Simulation summary

Within r2SCAN+rVV10, a coherently strained Hf film on bare TaC(100) (2 ML coverage) is found to have a vacuum level relative to the Fermi level of 4.23 eV, a nearest-neighbor distance from the first layer to substrate C of 2.28 Å, a magnitude of the Hirshfeld spin moment per top-layer atom of 0.54 μ_B and a surface d-band center vs. EF, top layer of 1.77 eV.
gaseous MnF4 (name: manganese tetrafluoride) was studied in ωB97M-V//ωB97X-D3(BJ), where its spin multiplicity of the ground state equals 4.
Within ωB97M(2)//PBE0-D3(BJ), the gas-phase reaction AlH2(EtCp) → AlH2(CH3) + cyclo[C(CH2)CHCHCHCH] (remark: the same calculation in ωB97M-V missed its lab check on main-group barriers; a bond opens before this saddle, over an unknown barrier) is found to have an activation enthalpy of an individual reaction step at 298 K of 211.7 kJ mol⁻¹.
Within DD-PBE0, fluorine incorporated in place of oxygen in an amorphous oxide of In, Ga and Zn in the atomic ratio 1:1:2 (oxygen position formerly bound to zinc at 1.94 and 2.00 Å, indium at 2.12 Å and gallium at 2.14 Å, Fermi level at the bottom of the conduction band, relative to half a molecule each of F2 and O2) (remark: a learned potential made the glass; not checked against measurements; one site in one model) is found to have a ΔEf (charge -1) of 0.23 eV.
Within ωB97M-V//ωB97X-D3(BJ), gaseous PtBr3 (name: platinum tribromide) (remark: not checked against measurements) is found to have a vertical ionization energy of 9.86 eV, an AIE of 9.79 eV, an EA_v of 4.01 eV, an EA_adiab of 4.17 eV and a vertical detachment energy (VDE) of the anion of 4.25 eV.
the gas-phase dissociative electron attachment e⁻ + GeMeI3 → GeI3⁻ + CH3 was studied in PBE0-D3(BJ)//ωB97X-D3(BJ) (remark: not checked against measurements), where its thermochemical reaction threshold ΔE(0 K) equals -0.81 eV.
klockmannite cupric selenide (space group No. 194) was studied in DFT-r2SCAN, where its lattice parameter a equals 3.986 Å and its cell length c equals 17.346 Å. In the lab, it shows a = 3.938, c = 17.25 Å (klockmannite).
Within DFT-HSE06, zinc- and zirconium-codoped wurtzite GaN, with 12.5% and 12.5% of cation sites occupied, respectively (zero pressure, one Ga36Zn6Zr6N48 SQS, single-domain state) (remark: not checked against measurements) is found to have a stiffness matrix element C11 of 312 GPa, a stiffness matrix element C12 of 135 GPa, a stiffness matrix element C13 of 111 GPa, a stiffness matrix element C33 of 282 GPa and a stiffness matrix element C44 of 84 GPa.
O atom transfer from adsorbed HCHO to the Si-terminated TaSi2(10-12) surface, leaving CH2* was studied in rev-vdW-DF2 (remark: the surface itself rearranges), where its length of the breaking C-O bond in the transition state equals 1.83 Å, its ν_imag of the transition state (magnitude, slab frozen) equals 524 1/cm, its total net Bader charge of the adsorbed species in the TS geometry equals -1.45 e and its ZPE correction to Ea,fwd equals -0.08 eV.
Within r2SCAN on r2SCAN+rVV10 geometries, an isolated slab with 6 metal-atom layers built from bulk ferroelectric Pca21 HfO2 in the (001) orientation (c polar, 52 Å² 1×2 cell, 2 × (OH⁻ on the P+ surface, H⁺ on the P− surface), 2 Dy replacing Hf in the outermost cation layer at P−, 1 oxygen vacancy per cell) (remark: not checked against measurements; sensitive to the arrangement of H) is found to have a change in E_vac(positive polar face) − E_vac(negative polar face) due to doping of -0.10 eV.
the gas-phase ion-pair formation e⁻ + GeCl3(OMe) → GeCl2(OMe)⁺ + Cl⁻ + e⁻ was studied in r2SCAN-D4//ωB97X-D3(BJ) (remark: not checked against measurements), where its thermochemical reaction threshold ΔE(0 K) equals 8.33 eV.
Within HSE06 on r2SCAN+rVV10 geometries, antipolar orthorhombic (Pbca) HfO2 with Mg on 9.38% of the cation sites and compensating vacancies on 4.69% of the O sites (stress-free, one quasi-random Hf29Mg3O61 cell) (remark: not checked against measurements) is found to have a relative energy (polar Pca2_1 phase = 0) of -12.5 meV per formula unit.